Relaxed structures from a DFT study of Ni(tmeda) adsorbed on Si-terminated NiSi2(111) precovered with 15.6 Ni per nm²

They can include metastable forms and reference structures, such as a clean host or a free molecule. Learned potentials proposed many of the starting structures, and made any amorphous part.

A slab (C6H16N2Ni55Si72), relaxed in rev-vdW-DF2 with the first 54 atoms held:
151
Lattice="11.5344 0 0 -5.7672 9.9891 0 0 0 30" pbc="T T F"
Si 0 2.22 6
Si 3.845 2.22 6
Si 7.69 2.22 6
Si -1.922 5.55 6
Si 1.922 5.55 6
Si 5.767 5.55 6
Si -3.845 8.879 6
Si 0 8.879 6
Si 3.845 8.879 6
Ni 1.922 1.11 6.785
Ni 5.767 1.11 6.785
Ni 9.612 1.11 6.785
Ni 0 4.44 6.785
Ni 3.845 4.44 6.785
Ni 7.69 4.44 6.785
Ni -1.922 7.769 6.785
Ni 1.922 7.769 6.785
Ni 5.767 7.769 6.785
Si 0 0 7.57
Si 3.845 0 7.57
Si 7.69 0 7.57
Si -1.922 3.33 7.57
Si 1.922 3.33 7.57
Si 5.767 3.33 7.57
Si -3.845 6.659 7.57
Si 0 6.659 7.57
Si 3.845 6.659 7.57
Si 1.922 1.11 9.139
Si 5.767 1.11 9.139
Si 9.612 1.11 9.139
Si 0 4.44 9.139
Si 3.845 4.44 9.139
Si 7.69 4.44 9.139
Si -1.922 7.769 9.139
Si 1.922 7.769 9.139
Si 5.767 7.769 9.139
Ni 0 0 9.924
Ni 3.845 0 9.924
Ni 7.69 0 9.924
Ni -1.922 3.33 9.924
Ni 1.922 3.33 9.924
Ni 5.767 3.33 9.924
Ni -3.845 6.659 9.924
Ni 0 6.659 9.924
Ni 3.845 6.659 9.924
Si 0 2.22 10.709
Si 3.845 2.22 10.709
Si 7.69 2.22 10.709
Si -1.922 5.55 10.709
Si 1.922 5.55 10.709
Si 5.767 5.55 10.709
Si -3.845 8.879 10.709
Si 0 8.879 10.709
Si 3.845 8.879 10.709
Si -1.91 3.322 12.293
Si 1.932 3.322 12.284
Si 5.781 3.321 12.288
Si -3.833 6.651 12.283
Si 0.013 6.651 12.29
Si 3.854 6.654 12.29
Si -5.758 9.985 12.289
Si -1.909 9.981 12.289
Si 1.934 9.984 12.284
Ni 0.019 2.216 13.044
Ni 3.852 2.216 13.038
Ni 7.699 2.205 13.043
Ni -1.916 5.548 13.039
Ni 1.931 5.533 13.041
Ni 5.785 5.542 13.034
Ni -3.836 8.866 13.033
Ni 0.02 8.875 13.039
Ni 3.85 8.88 13.039
Si 1.932 1.094 13.924
Si 5.771 1.105 13.931
Si 9.632 1.116 13.934
Si -0.001 4.436 13.933
Si 3.861 4.443 13.921
Si 7.705 4.422 13.926
Si 1.937 7.748 13.926
Si -1.903 7.771 13.92
Si 5.767 7.763 13.914
Si 0.043 2.231 15.411
Si 3.829 2.24 15.37
Si 7.695 2.187 15.404
Si 1.917 5.505 15.404
Si 5.815 5.543 15.384
Si -1.931 5.566 15.396
Si -3.845 8.838 15.378
Si 0.049 8.874 15.391
Si 3.837 8.898 15.389
Ni 1.946 1.059 16.166
Ni 5.738 1.109 16.174
Ni 9.658 1.131 16.177
Ni -0.031 4.446 16.18
Ni 7.723 4.399 16.166
Ni 3.886 4.463 16.165
Ni 1.959 7.716 16.166
Ni -1.882 7.789 16.158
Ni 5.743 7.763 16.152
Ni 0.076 2.243 17.646
Ni 3.822 2.245 17.586
Ni 7.687 2.175 17.633
Ni 1.918 5.473 17.635
Ni 5.809 5.546 17.606
Ni -1.928 5.563 17.622
Ni -3.853 8.839 17.596
Ni 0.057 8.882 17.613
Ni 3.828 8.906 17.608
Si 3.849 6.652 17.995
Si -1.904 9.973 17.959
Si 0.017 0.004 18.104
Si -1.906 3.317 18.095
Si 5.784 3.315 18.147
Si 0.02 6.652 18.155
Si -3.841 6.655 18.311
Si 1.924 9.987 18.347
Si 1.943 3.314 18.538
Ni 1.987 1.066 18.733
Ni 9.644 1.119 18.73
Ni 3.891 4.437 18.724
Ni 7.709 4.415 18.721
Ni 1.95 7.736 18.717
Ni -1.901 7.782 18.698
Ni 5.743 7.771 18.707
Ni 5.712 1.117 18.751
Ni -0.016 4.441 18.764
Ni 3.686 2.393 20.065
H -2.218 9.041 20.67
H 4.289 5.576 20.751
H 1.518 0.226 20.863
H 6.171 4.244 20.981
H -0.699 9.701 21.328
H 2.718 5.108 21.464
C -1.774 9.586 21.521
N 3.356 0.924 21.648
C 3.806 5.074 21.605
H 6.141 2.65 21.746
N 4.264 3.669 21.678
C 1.893 0.728 21.771
C 5.739 3.668 21.811
H 1.376 1.69 21.865
H -1.934 8.993 22.443
H 4.082 5.618 22.532
H 1.661 0.09 22.648
H 2.554 3.26 22.814
H 6.037 4.131 22.773
H 4.962 1.355 22.926
C 3.883 1.559 22.877
C 3.633 3.047 22.863
H 3.423 1.098 23.774
H 4.022 3.51 23.792

A slab (C6H16N2Ni55Si72), relaxed in rev-vdW-DF2 with the first 54 atoms held:
151
Lattice="11.5344 0 0 -5.7672 9.9891 0 0 0 30" pbc="T T F"
Si 0 2.22 6
Si 3.845 2.22 6
Si 7.69 2.22 6
Si -1.922 5.55 6
Si 1.922 5.55 6
Si 5.767 5.55 6
Si -3.845 8.879 6
Si 0 8.879 6
Si 3.845 8.879 6
Ni 1.922 1.11 6.785
Ni 5.767 1.11 6.785
Ni 9.612 1.11 6.785
Ni 0 4.44 6.785
Ni 3.845 4.44 6.785
Ni 7.69 4.44 6.785
Ni -1.922 7.769 6.785
Ni 1.922 7.769 6.785
Ni 5.767 7.769 6.785
Si 0 0 7.57
Si 3.845 0 7.57
Si 7.69 0 7.57
Si -1.922 3.33 7.57
Si 1.922 3.33 7.57
Si 5.767 3.33 7.57
Si -3.845 6.659 7.57
Si 0 6.659 7.57
Si 3.845 6.659 7.57
Si 1.922 1.11 9.139
Si 5.767 1.11 9.139
Si 9.612 1.11 9.139
Si 0 4.44 9.139
Si 3.845 4.44 9.139
Si 7.69 4.44 9.139
Si -1.922 7.769 9.139
Si 1.922 7.769 9.139
Si 5.767 7.769 9.139
Ni 0 0 9.924
Ni 3.845 0 9.924
Ni 7.69 0 9.924
Ni -1.922 3.33 9.924
Ni 1.922 3.33 9.924
Ni 5.767 3.33 9.924
Ni -3.845 6.659 9.924
Ni 0 6.659 9.924
Ni 3.845 6.659 9.924
Si 0 2.22 10.709
Si 3.845 2.22 10.709
Si 7.69 2.22 10.709
Si -1.922 5.55 10.709
Si 1.922 5.55 10.709
Si 5.767 5.55 10.709
Si -3.845 8.879 10.709
Si 0 8.879 10.709
Si 3.845 8.879 10.709
Si -1.91 3.323 12.29
Si 1.933 3.323 12.285
Si 5.779 3.325 12.289
Si -3.833 6.649 12.281
Si 0.011 6.652 12.287
Si 3.858 6.653 12.287
Si -5.757 9.982 12.282
Si -1.911 9.981 12.289
Si 1.937 9.981 12.288
Ni 0.016 2.211 13.039
Ni 3.855 2.217 13.039
Ni 7.698 2.21 13.035
Ni -1.913 5.547 13.041
Ni 1.931 5.539 13.037
Ni 5.784 5.548 13.045
Ni -3.842 8.864 13.036
Ni 0.015 8.871 13.04
Ni 3.862 8.874 13.044
Si 1.936 1.099 13.923
Si 5.773 1.103 13.924
Si 9.626 1.109 13.923
Si 0 4.43 13.927
Si 3.862 4.439 13.922
Si 7.705 4.428 13.925
Si -1.908 7.766 13.928
Si 1.94 7.762 13.921
Si 5.765 7.758 13.962
Si -3.851 8.847 15.348
Si 0.027 2.199 15.398
Si 3.856 2.223 15.392
Si 7.689 2.196 15.389
Si 1.92 5.527 15.377
Si 5.815 5.534 15.398
Si -1.925 5.558 15.403
Si 0.031 8.876 15.396
Si 3.851 8.905 15.399
Ni 1.955 1.078 16.164
Ni 5.773 1.103 16.166
Ni 9.623 1.131 16.166
Ni -0.008 4.42 16.165
Ni 7.724 4.393 16.168
Ni 3.878 4.454 16.158
Ni 1.96 7.747 16.159
Ni 5.728 7.74 16.235
Ni -1.893 7.781 16.174
Ni -3.888 8.817 17.541
Ni 0.017 2.184 17.622
Ni 3.85 2.213 17.615
Ni 7.686 2.193 17.616
Ni 1.916 5.529 17.586
Ni -1.946 5.569 17.63
Ni 5.833 5.565 17.621
Ni 0.017 8.877 17.621
Ni 3.88 8.905 17.626
Si 3.881 6.667 17.957
Si -1.911 3.323 18.088
Si 1.926 3.325 18.192
Si 5.774 3.328 18.173
Si 0.01 6.646 18.161
Si -1.933 9.965 18.163
Si 1.935 9.973 18.243
Si 5.781 9.95 18.326
Si -3.851 6.67 18.416
Ni 1.931 1.099 18.712
Ni 5.763 1.101 18.729
Ni 9.62 1.117 18.735
Ni -0.005 4.428 18.717
Ni 7.706 4.415 18.732
Ni 3.852 4.457 18.677
Ni 1.953 7.739 18.689
Ni -1.9 7.766 18.746
Ni 5.742 7.749 19.025
Ni -3.69 8.961 19.831
H 4.088 5.558 20.591
H 3.115 7.67 20.804
H 5.809 5.289 21
N 5.169 7.309 21.126
C 4.909 5.859 21.27
H 4.024 9.105 21.29
H 1.562 1.458 21.417
H 3.327 1.205 21.493
C 3.922 8.027 21.467
N -3.6 9.438 21.745
H 7.106 7.011 21.841
C 2.365 0.909 21.93
H 5.874 9.739 21.857
H -1.542 9.06 21.986
C 6.229 7.607 22.133
H 4.608 5.623 22.31
H -2.574 7.651 22.298
C -4.921 9.074 22.324
C -2.491 8.736 22.432
H 3.638 7.836 22.521
H 2.354 1.158 23.01
H 5.875 7.211 23.107
H -4.901 9.311 23.408
H -2.497 8.98 23.513

A slab (C6H16N2Ni55Si72), relaxed in rev-vdW-DF2 with the first 54 atoms held:
151
Lattice="11.5344 0 0 -5.7672 9.9891 0 0 0 30" pbc="T T F"
Si 0 2.22 6
Si 3.845 2.22 6
Si 7.69 2.22 6
Si -1.922 5.55 6
Si 1.922 5.55 6
Si 5.767 5.55 6
Si -3.845 8.879 6
Si 0 8.879 6
Si 3.845 8.879 6
Ni 1.922 1.11 6.785
Ni 5.767 1.11 6.785
Ni 9.612 1.11 6.785
Ni 0 4.44 6.785
Ni 3.845 4.44 6.785
Ni 7.69 4.44 6.785
Ni -1.922 7.769 6.785
Ni 1.922 7.769 6.785
Ni 5.767 7.769 6.785
Si 0 0 7.57
Si 3.845 0 7.57
Si 7.69 0 7.57
Si -1.922 3.33 7.57
Si 1.922 3.33 7.57
Si 5.767 3.33 7.57
Si -3.845 6.659 7.57
Si 0 6.659 7.57
Si 3.845 6.659 7.57
Si 1.922 1.11 9.139
Si 5.767 1.11 9.139
Si 9.612 1.11 9.139
Si 0 4.44 9.139
Si 3.845 4.44 9.139
Si 7.69 4.44 9.139
Si -1.922 7.769 9.139
Si 1.922 7.769 9.139
Si 5.767 7.769 9.139
Ni 0 0 9.924
Ni 3.845 0 9.924
Ni 7.69 0 9.924
Ni -1.922 3.33 9.924
Ni 1.922 3.33 9.924
Ni 5.767 3.33 9.924
Ni -3.845 6.659 9.924
Ni 0 6.659 9.924
Ni 3.845 6.659 9.924
Si 0 2.22 10.709
Si 3.845 2.22 10.709
Si 7.69 2.22 10.709
Si -1.922 5.55 10.709
Si 1.922 5.55 10.709
Si 5.767 5.55 10.709
Si -3.845 8.879 10.709
Si 0 8.879 10.709
Si 3.845 8.879 10.709
Si -1.912 3.323 12.283
Si 1.938 3.324 12.289
Si 5.779 3.322 12.293
Si -3.836 6.651 12.288
Si 0.013 6.654 12.29
Si 3.858 6.651 12.284
Si -5.757 9.981 12.289
Si -1.91 9.984 12.284
Si 1.933 9.982 12.29
Ni 0.008 2.219 13.033
Ni 3.855 2.205 13.044
Ni 7.709 2.215 13.04
Ni -1.915 5.537 13.035
Ni 1.943 5.545 13.039
Ni 5.772 5.548 13.043
Ni -3.828 8.874 13.038
Ni 0.004 8.88 13.041
Ni 3.854 8.862 13.039
Si 1.925 1.109 13.924
Si 5.787 1.113 13.934
Si 9.627 1.091 13.919
Si 0.017 4.444 13.915
Si 3.862 4.418 13.935
Si 7.688 4.436 13.925
Si -1.905 7.752 13.922
Si 1.917 7.768 13.926
Si 5.784 7.768 13.93
Si -0.013 2.243 15.379
Si 3.857 2.174 15.411
Si 7.737 2.22 15.397
Si -1.925 5.511 15.385
Si 1.969 5.547 15.389
Si 5.758 5.563 15.404
Si 3.839 8.838 15.391
Si -3.791 8.882 15.37
Si -0.014 8.909 15.404
Ni 1.894 1.116 16.167
Ni 5.822 1.137 16.18
Ni 9.644 1.062 16.157
Ni 3.874 4.384 16.177
Ni 7.667 4.434 16.166
Ni 0.042 4.465 16.152
Ni -1.888 7.719 16.165
Ni 1.888 7.766 16.166
Ni 5.813 7.798 16.173
Ni 3.846 2.138 17.647
Ni -0.008 2.247 17.597
Ni 7.729 2.221 17.623
Ni -1.927 5.511 17.607
Ni 1.98 5.554 17.608
Ni 5.753 5.575 17.634
Ni 3.839 8.825 17.613
Ni -3.788 8.886 17.585
Ni -0.042 8.923 17.634
Si 0.014 6.659 17.991
Si 5.767 9.981 17.95
Si 1.94 3.312 18.102
Si 5.771 3.32 18.091
Si -3.842 6.652 18.146
Si 1.93 9.976 18.152
Si -1.9 3.328 18.323
Si 3.868 6.658 18.359
Si -1.922 9.977 18.547
Ni 1.872 1.073 18.736
Ni 9.634 1.083 18.695
Ni 3.858 4.405 18.728
Ni 7.679 4.434 18.724
Ni 0.038 4.462 18.704
Ni -1.925 7.73 18.722
Ni 1.9 7.763 18.721
Ni 5.799 1.123 18.764
Ni 5.823 7.814 18.75
Ni -3.602 8.918 20.062
H 10.874 0.718 20.664
H -1.148 6.801 20.752
H 1.374 1.888 20.86
H -3.242 5.837 20.977
H 4.917 9.061 21.321
C 11.123 0.06 21.514
H -0.768 8.394 21.467
C -1.342 7.47 21.606
N -4.711 9.937 21.644
H 6.925 6.66 21.741
N -2.787 7.776 21.677
C 1.618 1.312 21.769
C -3.526 6.499 21.808
H 2.71 1.278 21.866
H 10.688 0.495 22.436
H -1.011 6.957 22.532
H 1.18 1.832 22.645
H -3.276 6.009 22.77
H -2.288 9.46 22.814
H 6.391 8.329 22.919
C -3.013 8.633 22.861
C -4.427 9.161 22.873
H -2.809 8.064 23.79
H -4.597 9.788 23.77

A slab (C6H16N2Ni55Si72), relaxed in rev-vdW-DF2 with the first 54 atoms held:
151
Lattice="11.5344 0 0 -5.7672 9.9891 0 0 0 30" pbc="T T F"
Si 0 2.22 6
Si 3.845 2.22 6
Si 7.69 2.22 6
Si -1.922 5.55 6
Si 1.922 5.55 6
Si 5.767 5.55 6
Si -3.845 8.879 6
Si 0 8.879 6
Si 3.845 8.879 6
Ni 1.922 1.11 6.785
Ni 5.767 1.11 6.785
Ni 9.612 1.11 6.785
Ni 0 4.44 6.785
Ni 3.845 4.44 6.785
Ni 7.69 4.44 6.785
Ni -1.922 7.769 6.785
Ni 1.922 7.769 6.785
Ni 5.767 7.769 6.785
Si 0 0 7.57
Si 3.845 0 7.57
Si 7.69 0 7.57
Si -1.922 3.33 7.57
Si 1.922 3.33 7.57
Si 5.767 3.33 7.57
Si -3.845 6.659 7.57
Si 0 6.659 7.57
Si 3.845 6.659 7.57
Si 1.922 1.11 9.139
Si 5.767 1.11 9.139
Si 9.612 1.11 9.139
Si 0 4.44 9.139
Si 3.845 4.44 9.139
Si 7.69 4.44 9.139
Si -1.922 7.769 9.139
Si 1.922 7.769 9.139
Si 5.767 7.769 9.139
Ni 0 0 9.924
Ni 3.845 0 9.924
Ni 7.69 0 9.924
Ni -1.922 3.33 9.924
Ni 1.922 3.33 9.924
Ni 5.767 3.33 9.924
Ni -3.845 6.659 9.924
Ni 0 6.659 9.924
Ni 3.845 6.659 9.924
Si 0 2.22 10.709
Si 3.845 2.22 10.709
Si 7.69 2.22 10.709
Si -1.922 5.55 10.709
Si 1.922 5.55 10.709
Si 5.767 5.55 10.709
Si -3.845 8.879 10.709
Si 0 8.879 10.709
Si 3.845 8.879 10.709
Si -1.911 3.322 12.291
Si 1.934 3.322 12.283
Si 5.782 3.324 12.29
Si -3.833 6.653 12.284
Si 0.009 6.652 12.288
Si 3.858 6.655 12.29
Si -5.756 9.981 12.292
Si -1.912 9.98 12.289
Si 1.935 9.983 12.284
Ni 0.018 2.216 13.039
Ni 3.852 2.216 13.033
Ni 7.703 2.204 13.042
Ni -1.919 5.547 13.04
Ni 1.933 5.538 13.033
Ni 5.786 5.548 13.039
Ni -3.833 8.863 13.042
Ni 0.017 8.875 13.039
Ni 3.848 8.878 13.044
Si 1.935 1.091 13.922
Si 5.772 1.111 13.921
Si 9.633 1.11 13.933
Si -0.001 4.439 13.92
Si 3.865 4.44 13.914
Si 7.701 4.418 13.93
Si -1.904 7.767 13.932
Si 1.936 7.753 13.925
Si 5.765 7.771 13.932
Si 0.041 2.229 15.395
Si 3.828 2.232 15.382
Si 7.709 2.173 15.407
Si 1.934 5.509 15.379
Si -1.942 5.556 15.396
Si 5.808 5.557 15.391
Si -3.836 8.842 15.399
Si 0.05 8.892 15.377
Si 3.827 8.9 15.408
Ni 1.942 1.065 16.161
Ni 5.747 1.124 16.163
Ni 9.671 1.127 16.179
Ni 7.704 4.384 16.171
Ni -0.018 4.451 16.159
Ni 3.896 4.451 16.151
Ni 1.944 7.716 16.169
Ni -1.864 7.784 16.176
Ni 5.741 7.779 16.173
Ni 7.705 2.144 17.64
Ni 0.037 2.231 17.619
Ni 3.83 2.231 17.601
Ni 1.936 5.509 17.597
Ni -1.952 5.565 17.623
Ni 5.82 5.565 17.611
Ni -3.837 8.827 17.625
Ni 0.053 8.896 17.598
Ni 3.795 8.91 17.641
Si 0.002 6.643 18.023
Si 3.856 6.66 18.044
Si -1.917 3.323 18.117
Si 5.784 3.319 18.068
Si -1.922 9.978 18.052
Si 5.771 9.975 18.115
Si 1.943 3.327 18.319
Si -3.823 6.659 18.366
Si 1.934 9.978 18.546
Ni 1.926 1.08 18.706
Ni 5.734 1.094 18.717
Ni -0.006 4.447 18.71
Ni 7.696 4.406 18.727
Ni 3.885 4.453 18.703
Ni 1.895 7.724 18.733
Ni 5.748 7.771 18.73
Ni 9.652 1.12 18.761
Ni -1.857 7.799 18.753
Ni 0.315 9.075 20.097
H 2.145 6.374 20.699
H 4.095 1.727 20.756
H -0.139 5.962 20.854
H 6.387 2.089 21.055
H 3.307 0.233 21.316
H 2.898 7.785 21.505
C 4.067 0.987 21.567
C 2.108 7.026 21.585
N 5.39 0.34 21.703
C -0.252 6.628 21.723
H -1.26 7.061 21.671
N 0.786 7.682 21.664
C 6.407 1.399 21.91
H 7.415 0.969 21.962
H 3.79 1.495 22.513
H 2.286 6.401 22.484
H -0.145 6.035 22.653
H 6.191 1.96 22.842
H -1.37 8.867 22.828
C 0.753 8.501 22.897
H 1.693 9.07 22.944
C -0.431 9.436 22.882
H 5.306 0.046 23.815
H 0.718 7.846 23.791

A slab (C6H16N2Ni55Si72), relaxed in rev-vdW-DF2 with the first 54 atoms held:
151
Lattice="11.5344 0 0 -5.7672 9.9891 0 0 0 30" pbc="T T F"
Si 0 2.22 6
Si 3.845 2.22 6
Si 7.69 2.22 6
Si -1.922 5.55 6
Si 1.922 5.55 6
Si 5.767 5.55 6
Si -3.845 8.879 6
Si 0 8.879 6
Si 3.845 8.879 6
Ni 1.922 1.11 6.785
Ni 5.767 1.11 6.785
Ni 9.612 1.11 6.785
Ni 0 4.44 6.785
Ni 3.845 4.44 6.785
Ni 7.69 4.44 6.785
Ni -1.922 7.769 6.785
Ni 1.922 7.769 6.785
Ni 5.767 7.769 6.785
Si 0 0 7.57
Si 3.845 0 7.57
Si 7.69 0 7.57
Si -1.922 3.33 7.57
Si 1.922 3.33 7.57
Si 5.767 3.33 7.57
Si -3.845 6.659 7.57
Si 0 6.659 7.57
Si 3.845 6.659 7.57
Si 1.922 1.11 9.139
Si 5.767 1.11 9.139
Si 9.612 1.11 9.139
Si 0 4.44 9.139
Si 3.845 4.44 9.139
Si 7.69 4.44 9.139
Si -1.922 7.769 9.139
Si 1.922 7.769 9.139
Si 5.767 7.769 9.139
Ni 0 0 9.924
Ni 3.845 0 9.924
Ni 7.69 0 9.924
Ni -1.922 3.33 9.924
Ni 1.922 3.33 9.924
Ni 5.767 3.33 9.924
Ni -3.845 6.659 9.924
Ni 0 6.659 9.924
Ni 3.845 6.659 9.924
Si 0 2.22 10.709
Si 3.845 2.22 10.709
Si 7.69 2.22 10.709
Si -1.922 5.55 10.709
Si 1.922 5.55 10.709
Si 5.767 5.55 10.709
Si -3.845 8.879 10.709
Si 0 8.879 10.709
Si 3.845 8.879 10.709
Si -1.909 3.323 12.288
Si 1.934 3.324 12.284
Si 5.777 3.325 12.289
Si -3.834 6.653 12.285
Si 0.013 6.651 12.289
Si 3.858 6.652 12.292
Si -5.755 9.982 12.291
Si -1.913 9.983 12.29
Si 1.935 9.982 12.283
Ni 0.019 2.218 13.04
Ni 3.849 2.218 13.039
Ni 7.702 2.209 13.033
Ni -1.915 5.545 13.04
Ni 1.933 5.535 13.042
Ni 5.786 5.546 13.043
Ni -3.835 8.865 13.041
Ni 0.017 8.874 13.033
Ni 3.851 8.876 13.039
Si 1.933 1.09 13.929
Si 5.769 1.108 13.913
Si 9.633 1.109 13.92
Si 0.003 4.437 13.934
Si 3.866 4.442 13.933
Si 7.699 4.425 13.925
Si -1.906 7.771 13.921
Si 1.935 7.752 13.924
Si 5.768 7.768 13.933
Si 0.042 2.222 15.395
Si 3.833 2.229 15.39
Si 7.702 2.18 15.377
Si 1.934 5.515 15.401
Si -1.942 5.563 15.379
Si 5.806 5.565 15.408
Si -3.841 8.838 15.406
Si 0.041 8.884 15.382
Si 3.834 8.888 15.394
Ni 1.946 1.061 16.17
Ni 5.751 1.116 16.151
Ni 9.657 1.12 16.159
Ni -0.026 4.448 16.177
Ni 3.896 4.449 16.174
Ni 7.705 4.389 16.169
Ni 1.942 7.729 16.163
Ni -1.877 7.783 16.163
Ni 5.744 7.781 16.178
Ni 0.052 2.231 17.62
Ni 3.822 2.234 17.61
Ni 7.692 2.182 17.595
Ni 1.932 5.502 17.626
Ni -1.949 5.567 17.601
Ni 5.837 5.577 17.641
Ni -3.844 8.809 17.639
Ni 0.036 8.887 17.601
Ni 3.835 8.888 17.619
Si -1.902 3.312 18.012
Si 5.78 3.331 18.059
Si 0.023 6.648 18.087
Si 3.862 6.645 18.113
Si -5.751 9.983 18.133
Si -1.918 9.98 18.062
Si 1.926 3.328 18.346
Si 1.928 9.985 18.304
Si -3.834 6.649 18.528
Ni 1.94 1.079 18.727
Ni 5.75 1.118 18.705
Ni 9.637 1.119 18.707
Ni 3.882 4.442 18.728
Ni 7.742 4.395 18.735
Ni 1.941 7.742 18.711
Ni -1.872 7.76 18.714
Ni -0.045 4.463 18.753
Ni 5.747 7.777 18.761
Ni -2.242 5.776 20.105
H 7.59 2.992 20.699
H -0.415 8.522 20.761
H 9.894 2.695 20.855
H -2.723 8.756 21.059
H 0.457 7.081 21.33
H 6.768 4.364 21.505
C 7.594 3.644 21.586
C -0.347 7.79 21.575
C -1.563 3.363 21.725
H -0.578 3.846 21.681
N 8.883 4.364 21.667
N -1.631 7.066 21.708
C -2.708 8.065 21.912
H -3.69 7.577 21.956
H 7.446 3.01 22.485
H -0.105 8.317 22.52
H 9.891 2.762 22.653
H -0.56 5.66 22.833
H -2.531 8.634 22.847
C -2.662 5.181 22.902
C -1.529 6.178 22.888
H 7.904 5.699 22.951
H -2.591 4.527 23.794
H -1.531 6.777 23.82
